Calculated properties

At the DD-r2SCAN level, the (V<sub>Si</sub> + V<sub>N</sub>) complex in beta-N<sub>4</sub>Si<sub>3</sub> (N site surrounded by 3 Si atoms averaging 1.73 Å away, m<sub>tot</sub>(q = 0) = 1 μB, m<sub>tot</sub>(q = -1) = 0 μB, q = -1 not in its ground-state configuration) shows a mass-weighted displacement ΔQ between charge states 0 and -1 of 1.36 amu^½ Å and a max. atomic displacement, 0/-1 of 0.15 angstrom. At the DD-r2SCAN level, the point defect Sc<sub>Si</sub> in diamond cubic Si in Fd-3m (μ<sub>tot</sub>(q = +1) = 0 μB, μ<sub>tot</sub>(q = 0) = 1 μB, q = 0 in a metastable atomic configuration) (remark: it has rearranged away from the named sites) shows a mass-weighted displacement ΔQ between charge states +1 and 0 of 1.06 amu^½ Å and a max. atomic displacement, +1/0 of 0.09 angstrom. At the r²SCAN level, the point defect Na<sub>Ga</sub> in alpha-GaN (total magnetization (μB): 2 for q = 0, 1 for q = -1) shows a mass-weighted displacement ΔQ between charge states 0 and -1 of 1.02 amu^½ Å and a max. atomic displacement, 0/-1 of 0.06 angstrom. According to HISS, C on O's site next to interstitial H in monoclinic HfO2 in P21/c (on the O site with 3 Hf neighbours at a mean 2.08 Å, net spin 0 μB at charge +3 and 1 μB at charge +2, in a metastable form at charge +3) (remark: it has rearranged away from the named sites; one charge is never the lowest (negative U)) has a mass-weighted displacement ΔQ between charge states +3 and +2 of 5.65 amu^½ Å and a max. atomic displacement, +3/+2 of 0.77 angstrom. At the HSE06 level, near-interface oxygen vacancy in a-SiO<sub>2</sub>/a-InGaZnO<sub>4</sub>, structural model 2 (layer: amorphous SiO<sub>2</sub>, distance from interface 2: 5.7 Å, bonded atoms: 2 Si) (remark: one site in one model; this method missed its lab check; includes rebonding) shows a mass-weighted displacement ΔQ between charge states +2 and 0 of 19.3 amu^½ Å. According to HISS, a vacancy of Al in alpha-Al2O3 in R-3c (net spin 3 μB at charge +2 and 2 μB at charge +1) (remark: the same atoms are lower as another defect) has a mass-weighted displacement ΔQ between charge states +2 and +1 of 1.60 amu^½ Å and a max. atomic displacement, +2/+1 of 0.17 angstrom. At the HSE06 level, the point defect N<sub>i</sub> in alpha-quartz O<sub>2</sub>Si (total magnetization (μB): 0 for q = +1, 1 for q = 0) shows a mass-weighted displacement ΔQ between charge states +1 and 0 of 1.83 amu^½ Å and a max. atomic displacement, +1/0 of 0.18 angstrom. At the HISS level, the point defect Re<sub>Zr</sub> in monoclinic O<sub>2</sub>Zr (total magnetization (μB): 1 for q = -2, 0 for q = -3) (remark: one charge is never the lowest (negative U); the spin is unsure) shows a mass-weighted displacement ΔQ between charge states -2 and -3 of 7.86 amu^½ Å and a max. atomic displacement, -2/-3 of 0.98 angstrom. According to HSE06, interstitial hydrogen near the interface of SiO<sub>2</sub> with Si<sub>0.75</sub>Ge<sub>0.25</sub>(001) pseudomorphically strained to Si (amorphous SiO<sub>2</sub> layer, 5.4 Å away from interface 1, bonded to 1 oxygen when the charge is +1 and to 1 silicon when it is -1) (remark: one site in one model; a metastable level; this method missed its lab check; includes rebonding) has a mass-weighted displacement ΔQ between charge states +1 and 0 of 4.8 amu^½ Å. According to HISS, the point defect Ni<sub>Si</sub> in 3C-CSi in F-43m (total magnetization (μB): 1 for q = +1, 2 for q = 0) has a mass-weighted displacement ΔQ between charge states +1 and 0 of 0.84 amu^½ Å and a max. atomic displacement, +1/0 of 0.06 angstrom. According to HISS, the point defect V<sub>P</sub> in ZB InP (total magnetization (μB): 0 for q = +3, 1 for q = +2) (remark: one charge is never the lowest (negative U)) has a mass-weighted displacement ΔQ between charge states +3 and +2 of 6.45 amu^½ Å and a max. atomic displacement, +3/+2 of 0.30 angstrom. According to HISS, the point defect Ni<sub>Si</sub> in zinc blende Si<sub>0.5</sub>Ge<sub>0.5</sub> (chemically ordered alloy, total spin moment of 2 μ_B in the 0 charge state and 1 μ_B in the -1 charge state) (remark: the same atoms are lower as another defect; the spin is unsure) has a mass-weighted displacement ΔQ between charge states 0 and -1 of 3.86 amu^½ Å and a max. atomic displacement, 0/-1 of 0.19 angstrom.